Calculated properties

fluorinated (-111) facet of m-HfO2 (θ_F = 18.3 nm⁻²), F atom (bonded to C; F-C 1.31 Å; one of 4 alike) of intact adsorbed hexafluorobutadiene, areal coverage of 0.76 per square nanometer by HSE06 ΔSCF on r2SCAN+rVV10 geometries (remark: its lab check passed, but had no case like this; the surface is metastable, as it has a lower form) → F 1s binding energy (referenced to the vacuum level of the adsorbate-free surface, calibrated to one measured line) 694.26 eV